With TASK on r2SCAN+rVV10 geometries, we obtain for Cl-doped 2H-MoSe2 (P63/mmc, 6.25% of Se sites substituted, 2.0×10²¹ cm⁻³) (bulk layered crystal, periodic neutral dopants, undoped r2SCAN+rVV10 lattice, site symmetry 3m, no SOC) (remark: not checked against measurements; another form is close in energy, and other methods may prefer it; its carriers are neither clearly free nor bound) a ΔE_VBM (doped minus undoped, host cores aligned) of -0.057 eV, a VBM spectral weight of 97 %, a chlorine character of the valence band edge of 0.5 % and a minority-spin VBM minus majority-spin VBM of 0.087 eV.
With HSE06 on r2SCAN geometries, we obtain for Mg-doped AlAs (F-43m, 6.25% of Al sites substituted, 1.4×10²¹ cm⁻³) (neutral dopants in a periodic supercell, undoped r2SCAN lattice parameters, without SOC) (remark: not checked against measurements) a ΔE_VBM (doped minus undoped, host cores aligned) of 0.115 eV, a VBM spectral weight of 94 %, a magnesium character of the valence band edge of 1.1 %, a CBM shift upon doping, with host-core alignment of 0.073 eV, a spectral weight retained by the conduction band edge of 99 % and a Mg-projected weight of the conduction-band edge of 1.2 %.
Calculations on N-doped 2H-MoTe2 (P63/mmc, 6.25% of Te sites substituted, 1.6×10²¹ cm⁻³) (layered bulk, neutral dopants in a periodic supercell, undoped r2SCAN+rVV10 lattice parameters, without SOC) with r2SCAN on r2SCAN+rVV10 geometries (remark: not checked against measurements) yield a ΔE_VBM (doped minus undoped, host cores aligned) of -0.307 eV, a VBM spectral weight of 63 %, a nitrogen character of the valence band edge of 2.1 %, a CBM shift upon doping, with host-core alignment of 0.178 eV, a spectral weight retained by the conduction band edge of 73 % and a N-projected weight of the conduction-band edge of 0.4 %.
Calculations on heavily F-doped GaN (P6₃mc) at a doping level of 6.1×10²⁰ cm⁻³ (1.39% of N replaced) (neutral dopant superlattice, lattice fixed at the undoped r2SCAN value, C_s site, without SOC) with LAK on r2SCAN geometries (remark: not checked against measurements; another form is close in energy, and other methods may prefer it) yield a ΔE_VBM (doped minus undoped, host cores aligned) of -0.038 eV, a VBM spectral weight of 95 %, a fluorine character of the valence band edge of 0.1 %, a CBM shift upon doping, with host-core alignment of 0.161 eV, a spectral weight retained by the conduction band edge of 85 % and a F-projected weight of the conduction-band edge of 0.6 %.
With DFT-r2SCAN, we obtain for the R3m phase of InGaZnO4 with tungsten impurities occupying 4% of the gallium lattice sites (4.9×10²⁰ per cm³) (Ga, Zn in separate layers, ordered array of neutral dopants, undoped-host r2SCAN cell, site point group 3m, SOC off) (remark: not checked against measurements; another form is close in energy, and other methods may prefer it) a ΔE_VBM (doped minus undoped, host cores aligned) of -0.016 eV, a VBM spectral weight of 96 %, a tungsten character of the valence band edge of 0.1 %, a minority-spin VBM minus majority-spin VBM of 0.004 eV, a CBM shift upon doping, with host-core alignment of 0.003 eV and a spectral weight retained by the conduction band edge of 99 %.
Calculations on γ-InSe in space group R3m with Cd on 3.12% of its In sites, N(Cd) = 5.3×10²⁰ cm⁻³ (layered bulk, q = 0 dopants in a periodic supercell, site adjacent to 3 Se and 1 In on the −z side of its layer, cell fixed at the host r2SCAN+rVV10 lattice, dopant site 3m, spin-orbit coupling not included) with LAK on r2SCAN+rVV10 geometries (remark: not checked against measurements; another form is close in energy, and other methods may prefer it) yield a ΔE_VBM (doped minus undoped, host cores aligned) of 0.079 eV, a VBM spectral weight of 95 %, a cadmium character of the valence band edge of 2.1 %, a CBM shift upon doping, with host-core alignment of 0.055 eV, a spectral weight retained by the conduction band edge of 98 % and a Cd-projected weight of the conduction-band edge of 0.7 %.
Calculations on wurtzite-structure CdSe (P6₃mc) with an Ga concentration of 1.1×10²¹ cm⁻³, i.e. 6.25% of the Cd replaced (periodic dopant array, charge state q = 0, cell fixed to the undoped r2SCAN+rVV10 lattice, no SOC) with HSE06 on r2SCAN geometries (remark: not checked against measurements) yield a ΔE_VBM (doped minus undoped, host cores aligned) of -0.058 eV, a VBM spectral weight of 90 %, a gallium character of the valence band edge of 0.1 %, a CBM shift upon doping, with host-core alignment of -0.433 eV, a spectral weight retained by the conduction band edge of 80 % and a Ga-projected weight of the conduction-band edge of 15 %.
With TASK on r2SCAN geometries, we obtain for Si-doped InSb (F-43m, 9.0×10²⁰ cm⁻³, 6.25% of Sb sites substituted) (periodic dopant array, charge state q = 0, cell fixed to the undoped r2SCAN+rVV10 lattice, no SOC) (remark: not checked against measurements) a ΔE_VBM (doped minus undoped, host cores aligned) of 0.085 eV, a VBM spectral weight of 99 %, a silicon character of the valence band edge of 3.0 %, a CBM shift upon doping, with host-core alignment of 0.105 eV, a spectral weight retained by the conduction band edge of 99 % and a Si-projected weight of the conduction-band edge of 2.8 %.
Calculations on 2H-WSe2 (P63/mmc) with Cl on 2.08% of the Se sites (6.7×10²⁰ cm⁻³) (bulk layered crystal, periodic array of neutral dopants, at the undoped r2SCAN+rVV10 lattice, no spin-orbit coupling) with LAK on r2SCAN+rVV10 geometries (remark: not checked against measurements) yield a ΔE_VBM (doped minus undoped, host cores aligned) of -0.028 eV, a VBM spectral weight of 98 %, a chlorine character of the valence band edge of 0.2 %, a minority-spin VBM minus majority-spin VBM of 0.011 eV, a CBM shift upon doping, with host-core alignment of -0.061 eV and a spectral weight retained by the conduction band edge of 94 %.
With TASK on r2SCAN geometries, we obtain for 4H-SiC:V (P63mc, [V] = 1.3×10²¹ cm⁻³, 2.78% of Si sites) (dopants: neutral and periodic, site: quasi-cubic, neighbors: 4 C, lattice: undoped r2SCAN, site symmetry: m, SOC: off) (remark: not checked against measurements; another form is close in energy, and other methods may prefer it) a ΔE_VBM (doped minus undoped, host cores aligned) of -0.086 eV, a VBM spectral weight of 92 %, a vanadium character of the valence band edge of 1.3 % and a minority-spin VBM minus majority-spin VBM of 0.006 eV.
Calculations on GaAs (F-43m) with Cl on 3.12% of the As sites (6.9×10²⁰ cm⁻³) (periodic array of neutral dopants, at the undoped r2SCAN lattice, site symmetry mm2, no spin-orbit coupling) with LAK on r2SCAN geometries (remark: not checked against measurements) yield a ΔE_VBM (doped minus undoped, host cores aligned) of -0.050 eV, a VBM spectral weight of 87 %, a chlorine character of the valence band edge of 1.0 %, a CBM shift upon doping, with host-core alignment of 0.025 eV, a spectral weight retained by the conduction band edge of 75 % and a Cl-projected weight of the conduction-band edge of 0.1 %.
Calculations on InGaZnO4 (R3m) with Lu on 11.1% of the Ga sites (1.4×10²¹ cm⁻³) (crystal with Ga and Zn in separate layers, periodic array of neutral dopants, at the undoped r2SCAN lattice, no spin-orbit coupling) with HSE06 on r2SCAN geometries (remark: not checked against measurements) yield a ΔE_VBM (doped minus undoped, host cores aligned) of 0.010 eV, a VBM spectral weight of 98 %, a lutetium character of the valence band edge of 0.3 %, a CBM shift upon doping, with host-core alignment of 0.110 eV, a spectral weight retained by the conduction band edge of 97 % and a Lu-projected weight of the conduction-band edge of 1.5 %.
Calculations on CdTe (F-43m) with Cl on 3.12% of the Te sites (4.5×10²⁰ cm⁻³) (periodic array of neutral dopants, at the undoped r2SCAN+rVV10 lattice, no spin-orbit coupling) with TASK on r2SCAN geometries (remark: not checked against measurements) yield a ΔE_VBM (doped minus undoped, host cores aligned) of -0.066 eV, a VBM spectral weight of 95 %, a chlorine character of the valence band edge of 0.3 %, a CBM shift upon doping, with host-core alignment of -0.155 eV, a spectral weight retained by the conduction band edge of 94 % and a Cl-projected weight of the conduction-band edge of 1.2 %.
With LAK on r2SCAN geometries, we obtain for C-doped BAs (F-43m, 6.25% of B sites substituted, 2.3×10²¹ cm⁻³) (neutral dopants in a periodic supercell, undoped r2SCAN lattice parameters, without SOC) (remark: not checked against measurements) a ΔE_VBM (doped minus undoped, host cores aligned) of -0.129 eV, a VBM spectral weight of 98 %, a carbon character of the valence band edge of 2.9 %, a CBM shift upon doping, with host-core alignment of -0.233 eV, a spectral weight retained by the conduction band edge of 84 % and a C-projected weight of the conduction-band edge of 10 %.
Calculations on β-Ga2O3 (C2/m) containing As_Ga defects at 6.3×10²⁰ cm⁻³ (1.67% of all Ga sites) (uncharged dopants in a regular array, each next to 6 oxygen atoms, r2SCAN lattice as before doping, mirror-only site symmetry, SOC ignored) with DFT-r2SCAN (remark: not checked against measurements; another form is close in energy, and other methods may prefer it) yield a ΔE_VBM (doped minus undoped, host cores aligned) of -0.017 eV, a VBM spectral weight of 98 %, an arsenic character of the valence band edge of 0.0 %, a CBM shift upon doping, with host-core alignment of 0.172 eV, a spectral weight retained by the conduction band edge of 86 % and an As-projected weight of the conduction-band edge of 2.9 %.
With DFT-r2SCAN, we obtain for diamond (Fd-3m) with Sn on 3.12% of the C sites (5.5×10²¹ cm⁻³) (periodic array of neutral dopants, at the undoped r2SCAN lattice, no spin-orbit coupling) (remark: not checked against measurements) a ΔE_VBM (doped minus undoped, host cores aligned) of 0.778 eV, a VBM spectral weight of 62 %, a tin character of the valence band edge of 17 %, a CBM shift upon doping, with host-core alignment of 0.008 eV, a spectral weight retained by the conduction band edge of 83 % and a Sn-projected weight of the conduction-band edge of 7.6 %.
With DFT-r2SCAN, we obtain for 2H-CdS (P6₃mc) with Al substituting for 2.78% of the Cd, 5.5×10²⁰ cm⁻³ (periodic dopant array, charge state q = 0, cell fixed to the undoped r2SCAN+rVV10 lattice, no SOC) (remark: not checked against measurements) a ΔE_VBM (doped minus undoped, host cores aligned) of -0.040 eV, a VBM spectral weight of 91 %, an aluminum character of the valence band edge of 0.1 %, a CBM shift upon doping, with host-core alignment of -0.060 eV, a spectral weight retained by the conduction band edge of 99 % and an Al-projected weight of the conduction-band edge of 1.1 %.
Calculations on Be-doped BP (F-43m, 6.25% of B sites substituted, 2.7×10²¹ cm⁻³) (neutral dopants in a periodic supercell, undoped r2SCAN lattice parameters, without SOC) with TASK on r2SCAN geometries (remark: not checked against measurements) yield a ΔE_VBM (doped minus undoped, host cores aligned) of 0.281 eV, a VBM spectral weight of 93 %, a beryllium character of the valence band edge of 4.2 %, a CBM shift upon doping, with host-core alignment of 0.190 eV, a spectral weight retained by the conduction band edge of 97 % and a Be-projected weight of the conduction-band edge of 1.6 %.
With TASK on r2SCAN geometries, we obtain for S-doped GaP (F-43m, 3.9×10²⁰ cm⁻³, 1.56% of P sites substituted) (neutral dopants in a periodic supercell, undoped r2SCAN lattice parameters, without SOC) (remark: not checked against measurements) a ΔE_VBM (doped minus undoped, host cores aligned) of -0.031 eV, a VBM spectral weight of 98 %, a sulfur character of the valence band edge of 0.5 %, a CBM shift upon doping, with host-core alignment of -0.043 eV, a spectral weight retained by the conduction band edge of 93 % and a S-projected weight of the conduction-band edge of 2.4 %.
With DFT-r2SCAN, we obtain for rutile-phase GeO2 (space group P42/mnm) with 2.08% of the Ge atoms replaced by Ti (7.5×10²⁰ cm⁻³) (neutral dopants in a periodic supercell, undoped r2SCAN lattice parameters, without SOC) (remark: not checked against measurements) a ΔE_VBM (doped minus undoped, host cores aligned) of -0.002 eV, a VBM spectral weight of 100 %, a titanium character of the valence band edge of 0.0 %, a CBM shift upon doping, with host-core alignment of 0.093 eV, a spectral weight retained by the conduction band edge of 95 % and a Ti-projected weight of the conduction-band edge of 1.5 %.
With HSE06 on r2SCAN geometries, we obtain for I-doped ZnSe (F-43m, 6.25% of Se sites substituted, 1.4×10²¹ cm⁻³) (neutral dopants in a periodic supercell, undoped r2SCAN lattice parameters, without SOC) (remark: not checked against measurements) a ΔE_VBM (doped minus undoped, host cores aligned) of -0.098 eV, a VBM spectral weight of 97 %, an iodine character of the valence band edge of 3.5 %, a CBM shift upon doping, with host-core alignment of -0.150 eV, a spectral weight retained by the conduction band edge of 96 % and an I-projected weight of the conduction-band edge of 1.8 %.
With TASK on r2SCAN geometries, we obtain for Sb-doped CdTe (F-43m, 9.0×10²⁰ cm⁻³, 6.25% of Te sites substituted) (periodic dopant array, charge state q = 0, cell fixed to the undoped r2SCAN+rVV10 lattice, no SOC) (remark: not checked against measurements) a ΔE_VBM (doped minus undoped, host cores aligned) of 0.249 eV, a VBM spectral weight of 82 %, an antimony character of the valence band edge of 19 %, a CBM shift upon doping, with host-core alignment of 0.107 eV, a spectral weight retained by the conduction band edge of 99 % and a Sb-projected weight of the conduction-band edge of 2.9 %.
With HSE06 on r2SCAN geometries, we obtain for S-doped AlAs (F-43m, 3.4×10²⁰ cm⁻³, 1.56% of As sites substituted) (neutral dopants in a periodic supercell, undoped r2SCAN lattice parameters, without SOC) (remark: not checked against measurements) a ΔE_VBM (doped minus undoped, host cores aligned) of -0.022 eV, a VBM spectral weight of 97 %, a sulfur character of the valence band edge of 0.3 %, a CBM shift upon doping, with host-core alignment of -0.046 eV, a spectral weight retained by the conduction band edge of 98 % and a S-projected weight of the conduction-band edge of 2.1 %.
With DFT-r2SCAN, we obtain for Na-doped ZnSe (F-43m, 6.9×10²⁰ cm⁻³, 3.12% of Zn sites substituted) (neutral dopants in a periodic supercell, undoped r2SCAN lattice parameters, without SOC) (remark: not checked against measurements) a ΔE_VBM (doped minus undoped, host cores aligned) of 0.074 eV, a VBM spectral weight of 93 %, a sodium character of the valence band edge of 0.1 %, a CBM shift upon doping, with host-core alignment of 0.105 eV, a spectral weight retained by the conduction band edge of 96 % and a Na-projected weight of the conduction-band edge of 0.1 %.
Calculations on C-doped AlAs (F-43m, 3.4×10²⁰ cm⁻³, 1.56% of Al sites substituted) (neutral dopants in a periodic supercell, undoped r2SCAN lattice parameters, without SOC) with LAK on r2SCAN geometries (remark: not checked against measurements) yield a ΔE_VBM (doped minus undoped, host cores aligned) of 0.011 eV, a VBM spectral weight of 99 %, a carbon character of the valence band edge of 0.3 %, a minority-spin VBM minus majority-spin VBM of 0.008 eV, a CBM shift upon doping, with host-core alignment of -0.016 eV and a spectral weight retained by the conduction band edge of 93 %.
With TASK on r2SCAN geometries, we obtain for crystalline Si3Ge (P-4m2) with 3.8×10²⁰ cm⁻³ of Sn impurities at 1.04% Si-site occupancy (ordered alloy host, neutral dopants in a periodic supercell, site with 2 Si and 2 Ge neighbors, lattice fixed at undoped r2SCAN values, C_2v site, without spin-orbit coupling) (remark: not checked against measurements; another form is close in energy, and other methods may prefer it) a ΔE_VBM (doped minus undoped, host cores aligned) of 0.021 eV, a VBM spectral weight of 98 %, a tin character of the valence band edge of 2.1 %, a CBM shift upon doping, with host-core alignment of 0.001 eV, a spectral weight retained by the conduction band edge of 99 % and a Sn-projected weight of the conduction-band edge of 0.8 %.
Calculations on magnesium-doped 3C-SiC (F-43m) with [Mg_C] = 7.6×10²⁰ cm⁻³ (1.56% of that sublattice) (periodically repeated neutral impurity with 3m point symmetry, at the pure host's r2SCAN lattice constants, SOC not included) with HSE06 on r2SCAN geometries (remark: not checked against measurements; another form is close in energy, and other methods may prefer it) yield a ΔE_VBM (doped minus undoped, host cores aligned) of -0.071 eV, a VBM spectral weight of 87 %, a magnesium character of the valence band edge of 0.1 %, a CBM shift upon doping, with host-core alignment of 0.006 eV, a spectral weight retained by the conduction band edge of 93 % and a Mg-projected weight of the conduction-band edge of 1.6 %.
With LAK on r2SCAN geometries, we obtain for I-doped SnO2 (P42/mnm, 3.12% of O sites substituted, 1.7×10²¹ cm⁻³) (neutral dopant superlattice, lattice fixed at the undoped r2SCAN value, C_s site, without SOC) (remark: not checked against measurements; the host is distorted throughout the cell; another form is close in energy, and other methods may prefer it) a ΔE_VBM (doped minus undoped, host cores aligned) of -0.224 eV, a VBM spectral weight of 65 %, an iodine character of the valence band edge of 4.7 %, a CBM shift upon doping, with host-core alignment of 0.038 eV, a spectral weight retained by the conduction band edge of 93 % and an I-projected weight of the conduction-band edge of 2.9 %.
With r2SCAN on r2SCAN+rVV10 geometries, we obtain for 2H-MoSe2 (P63/mmc) with Te on 2.08% of the Se sites (6.7×10²⁰ cm⁻³) (bulk layered crystal, periodic array of neutral dopants, at the undoped r2SCAN+rVV10 lattice, no spin-orbit coupling) (remark: not checked against measurements) a ΔE_VBM (doped minus undoped, host cores aligned) of 0.003 eV, a VBM spectral weight of 100 %, a tellurium character of the valence band edge of 0.6 %, a CBM shift upon doping, with host-core alignment of -0.015 eV, a spectral weight retained by the conduction band edge of 96 % and a Te-projected weight of the conduction-band edge of 1.1 %.
Calculations on Sb-doped InAs (F-43m, 5.6×10²⁰ cm⁻³, 3.12% of As sites substituted) (periodic dopant array, charge state q = 0, cell fixed to the undoped r2SCAN+rVV10 lattice, no SOC) with HSE06 on r2SCAN geometries (remark: not checked against measurements) yield a ΔE_VBM (doped minus undoped, host cores aligned) of 0.034 eV, a VBM spectral weight of 98 %, an antimony character of the valence band edge of 5.9 %, a CBM shift upon doping, with host-core alignment of 0.045 eV, a spectral weight retained by the conduction band edge of 99 % and a Sb-projected weight of the conduction-band edge of 1.2 %.
With DFT-r2SCAN, we obtain for Mg-doped BAs (F-43m, 3.12% of B sites substituted, 1.1×10²¹ cm⁻³) (neutral dopants in a periodic supercell, undoped r2SCAN lattice parameters, without SOC) (remark: not checked against measurements) a ΔE_VBM (doped minus undoped, host cores aligned) of 0.247 eV, a VBM spectral weight of 81 %, a magnesium character of the valence band edge of 1.8 %, a CBM shift upon doping, with host-core alignment of 0.069 eV, a spectral weight retained by the conduction band edge of 94 % and a Mg-projected weight of the conduction-band edge of 0.7 %.
With TASK on r2SCAN geometries, we obtain for cubic SrTiO3 (Pm-3m) containing 6.2×10²⁰ cm⁻³ substitutional Mo on Ti sites (3.7% site fraction) (periodic array of neutral dopants, at the undoped r2SCAN lattice, site symmetry 4/mmm, no spin-orbit coupling) (remark: not checked against measurements; another form is close in energy, and other methods may prefer it) a ΔE_VBM (doped minus undoped, host cores aligned) of -0.030 eV, a VBM spectral weight of 100 %, a molybdenum character of the valence band edge of 0.0 % and a minority-spin VBM minus majority-spin VBM of -0.002 eV.